{"formula": "KLiTlP", "sg": "R3m, rhombohedral", "xc": "MVS", "m_h* (harmonic average over directions) [m₀]": 0.653}